First-principles data

formula & space group & method & result \\
\hline
CrNiSi & P-62m & r²SCAN & magnetization M 0.00 μ_B/atom \\
MgZn2P2 & P-3m1 & HSE & calculated E_g (direct) 2.16 eV; calculated E_g^SOC 1.23 eV \\
HfOsP & P-62m & r²SCAN & interband imaginary permittivity ε″ at 3 eV 20; interband imaginary permittivity ε″ at 5 eV 13 \\
Fe2Rh6B & Fm-3m & r2SCAN with spin–orbit coupling & total spin magnetisation (μ₀M_spin) 0.88 T \\
Zr6RhAu & Pm-3 & r²SCAN & interband imaginary permittivity ε″ at 0.5 eV 99; interband imaginary permittivity ε″ at 0.75 eV 59; interband imaginary permittivity ε″ at 1 eV 49; interband imaginary permittivity ε″ at 1.25 eV 47; interband imaginary permittivity ε″ at 1.5 eV 39; interband imaginary permittivity ε″ at 2 eV 28 \\
La2CdSi2 & P4/mbm & r²SCAN & Bader partial charge averaged over La sites 1.37 e; Bader partial charge averaged over Cd sites -0.38 e; Bader partial charge averaged over Si sites -1.18 e \\
ScZrCS & P-6m2 & r²SCAN & Re(ε) at 633 nm 11; imaginary part of the dielectric constant at a wavelength of 633 nm 9.3 \\
Zr2Ru4Ga3 & C2/m & r²SCAN & d ln M/d ln V 4.46; bulk modulus B 189 GPa \\
Ba3Ni2Sb4 & C2/m & r2SCAN+rVV10 & C44 24.6 GPa; C55 20.4 GPa; C66 18.9 GPa; C15 9.1 GPa; C25 6.5 GPa; C35 12.6 GPa \\
BiZrGe2O8 & I-4m2 & r²SCAN & small-sphere absorption in water over the 400–700 nm range 8.2 μm²/μm³; small-sphere absorption in water over the 700–1350 nm range 13 μm²/μm³ \\
HfSnSb & P4/nmm & r²SCAN & average interband ε₂ between 800 and 2500 nm 17 \\
BaMgZn2Al & I-4m2 & r²SCAN & Ba atomic magnetic moment μ(Ba) 0.06 Bohr magnetons; Mg atomic magnetic moment μ(Mg) 0.04 Bohr magnetons \\
SrAs3 & C2/m & r2SCAN+rVV10 & B/G ratio 1.69; longitudinal wave speed c_L 3.97 km s⁻¹; transverse sound velocity 2.28 km s⁻¹; v_m 2.53 km s⁻¹; T_D 258 K; amorphous limit of the lattice thermal conductivity 0.56 W/m·K \\
K2Sn(BO3)2 & R-3m & r²SCAN & Bader partial charge averaged over K sites 0.86 e; Bader partial charge averaged over Sn sites 2.71 e; Bader partial charge averaged over B sites 2.42 e; Bader partial charge averaged over O sites -1.54 e \\
LiTlSrBr4 & P2_1/m & HSE & calculated E_g (direct) 5.18 eV; calculated E_g^SOC 4.54 eV; calculated minimum direct band gap with spin-orbit coupling 4.78 eV \\
SnV2Cl6 & C2/m & r2SCAN+U+rVV10 & Bader partial charge averaged over Sn sites 1.32 e; Bader partial charge averaged over V sites 1.44 e; Bader partial charge averaged over Cl sites -0.70 e \\
LaTiAsO & P4/nmm & r²SCAN & La 5d PDOS per atom integrated over occupied states 1.4; centroid of the occupied La 5d PDOS (E_F = 0) -4.35 eV; La 4f PDOS per atom integrated over occupied states 0.2; centroid of the occupied La 4f PDOS (E_F = 0) -3.71 eV; Ti 3d PDOS per atom integrated over occupied states 2.9; centroid of the occupied Ti 3d PDOS (E_F = 0) -1.63 eV \\
ThAm2O6 & P-3m1 & r²SCAN & magnetization 0.95 T; DOS spin polarization at E_F 100 % \\
C18H10Cr2O6 & P2_1/c & r2SCAN+rVV10 & calculated E_g (direct) 2.62 eV \\
Au8Zn2Al3 & Cmmm & r²SCAN & average interband ε₂ between 800 and 2500 nm 58 \\
Hf2MnAl3 & P63/mmc & r²SCAN & Bader partial charge averaged over Hf sites 1.00 e; Bader partial charge averaged over Mn sites -1.08 e; Bader partial charge averaged over Al sites -0.31 e \\
CsBiUO6 & Imma & HSE & calculated electronic band gap 2.29 eV \\
RbMnSeCl6 & P1 & r2SCAN+U+rVV10 & average Bader volume of Rb 28.1 Å^3; average Bader volume of Mn 11.3 Å^3; average Bader volume of Se 23.0 Å^3; average Bader volume of Cl 31.0 Å^3 \\
CaAuZn & Imm2 & r²SCAN & E_f -0.64 eV/atom \\
LaTiF6 & Immm & r2SCAN+U & bandgap pressure coefficient α_P -12.3 meV/GPa; calculated V(dE_g/dV) 0.97 eV; calculated direct-gap volume deformation potential a_V 0.92 eV; d ln M/d ln V 0.04; bulk modulus B 78.2 GPa \\
ThGa2 & P6/mmm & r²SCAN & small-sphere absorption in water over the 400–700 nm range 13 μm²/μm³; small-sphere absorption in water over the 700–1350 nm range 3.9 μm²/μm³ \\
In2Sn2Bi & I4/mmm & r2SCAN+rVV10 & shear modulus 7.7 GPa; E-modulus 21.9 GPa; Poisson's ratio ν 0.42; D_calc 8.16 g/cc; bulk modulus B 46.9 GPa; A^U 4.2 \\
C6H7NO3S & P2_1/c & r2SCAN+rVV10 & magnitude of C_Q(S) 1.62 MHz; frequency of the uppermost S NQR line 0.916 MHz \\
Tl5Pb3Cl12 & P-62m & r2SCAN+rVV10 & density of states at the Fermi energy including spin-orbit interaction 0.51 per eV per atom \\
Bi2Cu9Ti12O36 & P-3 & r2SCAN+U & Cu-projected spin moment magnitude from a calculation with spin-orbit coupling 0.69 Bohr magnetons \\
Ca3O2(AsO4) & Cmc21 & r²SCAN & B/G ratio 2.09; longitudinal wave speed c_L 5.98 km s⁻¹; transverse sound velocity 3.24 km s⁻¹; v_m 3.61 km s⁻¹; T_D 445 K; amorphous limit of the lattice thermal conductivity 1.2 W/m·K \\
Ni2PdPt9 & P4/mmm & r²SCAN & Bader partial charge averaged over Ni sites 0.57 e; Bader partial charge averaged over Pd sites 0.17 e; Bader partial charge averaged over Pt sites -0.15 e \\